thermal ALD of NiSi on Ni/Si-terminated NiSi(111) from Ni(CH2CHCH2)2, then SiH3Cl (doses: 10 Pa for 2 s then 100 Pa for 10 s, with 5 s purges) was studied in a mean-field microkinetic model on rev-vdW-DF2 (worse than guessing on published processes) (remark: this model missed its lab check; growth from the precursor alone may be false; the model has no sink for the precursor's carbon, so any that stays limits growth; no growth of NiSi, with solid C favoured; that may be false, as this functional puts deposition too far uphill), where its net areal density of Ni atoms added per cycle at 100 °C equals 0.00 atoms/nm² and its net areal density of Si atoms added per cycle at 100 °C equals 0.00 atoms/nm².
Within a mean-field microkinetic model on RPBE//rev-vdW-DF2 (worse than guessing on published processes), thermal ALD of NiSi2 on Si-terminated NiSi2(111) from NiCp(NO), then Si3H8 (doses: 10 Pa for 2 s then 100 Pa for 10 s, with 5 s purges) (remark: this model missed its lab check; growth from the precursor alone may be false; the model has no sink for the precursor's carbon, so any that stays limits growth; saturation is unsure, as dense layers rebuild the surface; no growth of NiSi2; that may be false, as this functional puts deposition too far uphill) is found to have a net areal density of Ni atoms added per cycle at 100 °C of 0.00 atoms/nm² and a net areal density of Si atoms added per cycle at 100 °C of 0.00 atoms/nm².
Within a mean-field microkinetic model on r2SCAN+rVV10//rev-vdW-DF2 (worse than guessing on published processes), thermal ALD of Ni2Si on Ni-terminated δ-Ni2Si(100) (axes b < a < c) from Ni(iPr-dad)2, then SiHCl3, then H2 (doses: 10 Pa for 2 s then 100 Pa for 10 s then 100 Pa for 10 s, with 5 s purges, iPr-dad: 1,4-diisopropyl-1,4-diazabutadiene) (remark: this model missed its lab check; growth from the precursor alone may be false; the model has no sink for the precursor's carbon, so any that stays limits growth; some by-products' volatility is assumed; self-limited growth; the amount may depend on the film's assumed reach; growth that counts as self-limited may still rise with the dose) is found to have a net areal density of Ni atoms added per cycle at 400 °C of 6.5 atoms/nm² and a net areal density of Si atoms added per cycle at 400 °C of 4.8 atoms/nm².